Simulation summary

crystal  space group  method  result
Ca$_{3}$CoC$_{3}$N$_{3}$  P6$_{3}$/m  r2SCAN  m$_{h}$ (∥ ab) 4.0 m₀; m$_{h}$* along c 4.1 m₀
LaPt$_{2}$Sb (lanthanum platinum antimonide)  Pnma  r2SCAN  V/N 22.4 Å3/atom
Ti-Rh-Al compound TiRhAl  P6$_{3}$/mmc  r2SCAN  net magnetic moment μ 0.00 μB per atom
NiGeSe  P2$_{1}$/c  r2SCAN  C$_{11}$ 203 GPa; C$_{12}$ 59.9 GPa; C$_{13}$ 48.8 GPa; C$_{22}$ 236 GPa; C$_{23}$ 60.1 GPa; C$_{33}$ 210 GPa
V-Mo-Au compound V$_{14}$MoAu  P4/mmm  r2SCAN  average atomic basin volume of vanadium from Bader analysis 12.6 Å³; average atomic basin volume of molybdenum from Bader analysis 19.1 Å³; average atomic basin volume of gold from Bader analysis 22.6 Å³
MoCeO$_{4}$Cl  P2$_{1}$/c  HSE06  calculated band gap 2.70 eV
Mn-Pd-Au compound Mn$_{2}$Pd$_{7}$Au$_{3}$  Fmmm  r2SCAN  largest sphere-integrated spin magnetisation 4.27 Bohr magnetons
Fe$_{3}$PtAs$_{4}$ (iron platinum arsenide)  Pm  r2SCAN  V/N 15.3 Å3/atom